Simulation summary

With DFT-r2SCAN, we obtain for SrPd4P2 [P42/mnm] a ħω_p of 3.6 eV, an rms electron speed at EF of 0.44 ×10⁶ m/s, a Fermi-level density of states g(EF) summed over spin of 0.43 per eV per atom, an electron–phonon coupling constant λ of 0.45, a transport electron-phonon coupling constant of 0.54 and a phonon energy at which the cumulative transport electron-phonon coupling reaches half its total of 11 meV.
With DFT-PBEsol, we obtain for Ca3Pd2Ga2 [Pbcm] a ħω_p of 2.3 eV, an rms electron speed at EF of 0.31 ×10⁶ m/s, a Fermi-level density of states g(EF) summed over spin of 0.44 per eV per atom, an electron–phonon coupling constant λ of 0.26, a transport electron-phonon coupling constant of 0.26 and a phonon energy at which the cumulative transport electron-phonon coupling reaches half its total of 12 meV.
With DFT-r2SCAN, we obtain for In₅Pd₂Sr [Immm] a ħω_p of 4.8 eV, an rms electron speed at EF of 0.86 ×10⁶ m/s, a logarithmic average phonon frequency ω_log of 9.2 meV, a coupling-weighted RMS phonon energy of 11 meV, a λ⟨ω²⟩ of 39 meV² and an energy below which phonons contribute 50% of the EPC constant λ of 9.3 meV.
Calculations on Rh₂SrAs₂ [I4/mmm] with DFT-r2SCAN yield a ħω_p of 4.2 eV, an rms electron speed at EF of 0.47 ×10⁶ m/s, a logarithmic average phonon frequency ω_log of 10 meV, a coupling-weighted RMS phonon energy of 14 meV, a λ⟨ω²⟩ of 140 meV² and an energy below which phonons contribute 50% of the EPC constant λ of 10 meV.
With DFT-r2SCAN, we obtain for Cu₈Si [I4/mmm] a ħω_p of 7.5 eV, an rms electron speed at EF of 0.94 ×10⁶ m/s, a logarithmic average phonon frequency ω_log of 18 meV, a coupling-weighted RMS phonon energy of 22 meV, a λ⟨ω²⟩ of 110 meV² and an energy below which phonons contribute 50% of the EPC constant λ of 18 meV.
With DFT-r2SCAN, we obtain for Ni₄Y₃B₄C₃ [I4/mmm] a ħω_p of 3.2 eV, an rms electron speed at EF of 0.37 ×10⁶ m/s, a Fermi-level density of states g(EF) summed over spin of 0.32 per eV per atom, an electron–phonon coupling constant λ of 0.32, a transport electron-phonon coupling constant of 0.40 and a phonon energy at which the cumulative transport electron-phonon coupling reaches half its total of 27 meV.
With DFT-r2SCAN, we obtain for Ba2Zn [I4/mmm] a ħω_p of 3.5 eV, an rms electron speed at EF of 0.43 ×10⁶ m/s, a Fermi-level density of states g(EF) summed over spin of 1.13 per eV per atom, an electron–phonon coupling constant λ of 0.49, a transport electron-phonon coupling constant of 0.50 and a phonon energy at which the cumulative transport electron-phonon coupling reaches half its total of 8.1 meV.
Calculations on W₃Ta [P4/mmm] with PBEsol + SOC yield a ħω_p of 6.6 eV, an rms electron speed at EF of 0.83 ×10⁶ m/s, a logarithmic average phonon frequency ω_log of 18 meV, a coupling-weighted RMS phonon energy of 20 meV, a λ⟨ω²⟩ of 72 meV² and an energy below which phonons contribute 50% of the EPC constant λ of 20 meV.
With DFT-r2SCAN, we obtain for Al₁₂W [Im3̄] a ħω_p of 3.7 eV, an rms electron speed at EF of 0.59 ×10⁶ m/s, a Fermi-level density of states g(EF) summed over spin of 0.25 per eV per atom, an electron–phonon coupling constant λ of 0.30, a transport electron-phonon coupling constant of 0.29 and a phonon energy at which the cumulative transport electron-phonon coupling reaches half its total of 28 meV.
With DFT-r2SCAN, we obtain for AlMo₂ScC₂ [P6₃/mmc] a ħω_p of 2.8 eV, an rms electron speed at EF of 0.27 ×10⁶ m/s, a logarithmic average phonon frequency ω_log of 23 meV, a coupling-weighted RMS phonon energy of 39 meV, a λ⟨ω²⟩ of 920 meV² and an energy below which phonons contribute 50% of the EPC constant λ of 21 meV.
Calculations on GaTi₄N₂ [Cmcm] with DFT-r2SCAN yield a plasma energy ħω_p along a of 4.3 eV, a plasma frequency along the b axis of 2.0 eV and a ħω_p,c of 2.4 eV.
Calculations on CuSr₂O₄ [I4/mmm] with DFT-r2SCAN yield a ħω_p of 3.4 eV, an rms electron speed at EF of 0.61 ×10⁶ m/s, a Fermi-level density of states g(EF) summed over spin of 0.15 per eV per atom, an electron–phonon coupling constant λ of 0.27, a transport electron-phonon coupling constant of 0.41 and a phonon energy at which the cumulative transport electron-phonon coupling reaches half its total of 45 meV.
Calculations on CuYSi [P6₃/mmc] with DFT-r2SCAN yield a plasma energy ħω_p along a of 3.2 eV and a ħω_p,c of 2.0 eV.
With DFT-r2SCAN, we obtain for In₁₁Sr₃ [Immm] a plasma energy ħω_p along a of 4.5 eV, a plasma frequency along the b axis of 4.0 eV and a ħω_p,c of 4.4 eV.
Calculations on VHfSi [P4/nmm] with PBEsol + SOC yield a ħω_p of 3.6 eV, an rms electron speed at EF of 0.43 ×10⁶ m/s, a Fermi-level density of states g(EF) summed over spin of 0.42 per eV per atom, an electron–phonon coupling constant λ of 0.22, a transport electron-phonon coupling constant of 0.22 and a phonon energy at which the cumulative transport electron-phonon coupling reaches half its total of 28 meV.
Calculations on rock-salt YS with DFT-r2SCAN yield a ħω_p of 6.9 eV, an rms electron speed at EF of 0.92 ×10⁶ m/s, a logarithmic average phonon frequency ω_log of 15 meV, a coupling-weighted RMS phonon energy of 18 meV, a λ⟨ω²⟩ of 230 meV² and an energy below which phonons contribute 50% of the EPC constant λ of 13 meV.